{"compound": "CsCo2F7", "space_group": "P4/mmm", "method": "r2SCAN+U", "D_calc [g/cm³]": 4.17, "energy above the convex hull of competing phases [meV per atom]": 0}
{"compound": "Li2ZrS3", "space_group": "C2/m", "method": "HSE06", "calculated Eg (direct) [eV]": 2.15}
{"compound": "Sc3PbN", "space_group": "Pm-3m", "method": "PBE", "total magnetic moment per atom [μB per atom]": 0.00}
{"compound": "Cs2TlSrBr5", "space_group": "Pm", "method": "r2SCAN", "total magnetic moment per atom [μB per atom]": 0.00}
{"compound": "NiV2S4", "space_group": "C2/m", "method": "r2SCAN", "calculated band gap [eV]": 0.00}
{"compound": "Ti3O", "space_group": "Cmmm", "method": "r2SCAN", "total magnetic moment per atom [μB per atom]": 0.00}
{"compound": "Lu2CS", "space_group": "R-3m", "method": "HSE06", "volume [Å³ per atom]": 17.6}
{"compound": "PoSeS", "space_group": "R3m", "method": "r2SCAN+rVV10", "total magnetic moment per atom [μB per atom]": 0.00}
{"compound": "CsTaS3", "space_group": "P63/mmc", "method": "HSEsol", "volume [Å³ per atom]": 27.1}
{"compound": "ZrCl2", "space_group": "R-3", "method": "r2SCAN+D4", "remark": "the magnetic order is undecided", "total magnetic moment per atom [μB per atom]": 0.11}
{"compound": "CsNaCdO2", "space_group": "Pnma", "method": "DD-r2SCANH with spin-orbit coupling", "calculated band gap [eV]": 4.03}
{"compound": "Cs2AgCuBr6", "space_group": "I4/mmm", "method": "r2SCAN+rVV10", "calculated band gap [eV]": 0.00}
{"compound": "ScAl(OH)6", "space_group": "Pc", "method": "DD-r2SCANH", "offset of the lowest direct gap above the band gap computed with DD-r²SCANH [eV]": 0.02}
{"compound": "LuCuSe2", "space_group": "P-421m", "method": "r2SCAN+D4", "calculated Eg (direct) [eV]": 1.36}
{"compound": "Ta4BP", "space_group": "I422", "method": "r2SCAN", "D_calc [g/cm³]": 14.60, "energy above the convex hull of competing phases [meV per atom]": 119, "atomization energy per atom [eV/atom]": 7.55, "total density of states (TDOS) at EF [per eV per atom]": 0.42}
{"compound": "Tl2PbCdTe4", "space_group": "I-42m", "method": "HSEsol", "formation energy [eV/atom]": -0.28}
{"compound": "LiSr2ReO6", "space_group": "P21/c", "method": "r2SCAN", "formation energy [eV/atom]": -2.58}
{"compound": "Lu2Fe24C", "space_group": "P4/mmm", "method": "r2SCAN", "D_calc [g/cm³]": 8.28, "energy above the convex hull of competing phases [meV per atom]": 50, "atomization energy per atom [eV/atom]": 4.75, "total density of states (TDOS) at EF [per eV per atom]": 0.50}
{"compound": "Li3CuTiS4", "space_group": "P63mc", "method": "r2SCAN+D4", "total magnetic moment per atom [μB per atom]": 0.00}
{"compound": "Cs2HgTe4", "space_group": "I-42d", "method": "r2SCAN+rVV10", "modulus of elasticity in shear [GPa]": 6, "E-modulus [GPa]": 16}
{"compound": "KCuF2", "space_group": "I41/amd", "method": "r2SCAN", "D_calc [g/cm³]": 3.58, "energy above the convex hull of competing phases [meV per atom]": 231, "atomization energy per atom [eV/atom]": 3.63}
{"compound": "ordered Mg0.5Zn0.5TeO3", "space_group": "R3", "method": "PBE", "D_calc [g/cm³]": 4.16, "energy above the convex hull of competing phases [meV per atom]": 45, "atomization energy per atom [eV/atom]": 4.05}
{"compound": "Rb5Fe3Cl12", "space_group": "Fmm2", "method": "HSE06", "Heyd–Scuseria–Ernzerhof (HSE06) energy gap Eg [eV]": 1.82}
{"compound": "Li3Bi", "space_group": "P63/mmc", "method": "r2SCAN", "formation energy [eV/atom]": -0.54, "experiment": "Li3Bi (Fm-3m): formation enthalpy = -234 kJ/mol"}
{"compound": "ZnMnTi2O6", "space_group": "R3", "method": "r2SCAN", "formation energy [eV/atom]": -2.71}
{"compound": "PaXeF7", "space_group": "P1", "method": "r2SCAN+D4", "volume [Å³ per atom]": 17.4}
{"compound": "TaReGe", "space_group": "Ima2", "method": "r2SCAN", "total magnetic moment per atom [μB per atom]": 0.00}
{"compound": "ScOs2C2", "space_group": "P-3m1", "system": "no spin", "method": "r2SCAN", "formation energy [eV/atom]": -0.04}
{"compound": "B2PN", "space_group": "I-42d", "method": "r2SCANh", "calculated Eg (direct) [eV]": 3.33, "D_calc [g/cm³]": 3.24, "energy above the convex hull of competing phases [meV per atom]": 477}
{"compound": "K2CuIO6", "space_group": "R3", "method": "r2SCAN", "site magnetic moment (max.) [μB]": 0.98, "μ0M [T]": 0.00, "energy by which FM order is favored over the best competing order [meV per magnetic atom]": -4}
{"compound": "FeO(OH)", "space_group": "Pmn21", "method": "r2SCAN+U", "site magnetic moment (max.) [μB]": 3.95, "μ0M [T]": 0.00, "energy by which FM order is favored over the best competing order [meV per magnetic atom]": -175.9, "experiment": "FeO(OH) (α (goethite), Pnma): ordered moment = 4 μB (for Fe); FeO(OH) (goethite, Pnma): saturation magnetisation = 0.0025 T (weak parasitic ferromagnetism, approximate)"}
{"compound": "RbFeBr3", "space_group": "Pm-3m", "method": "HSE06", "calculated band gap [eV]": 3.12}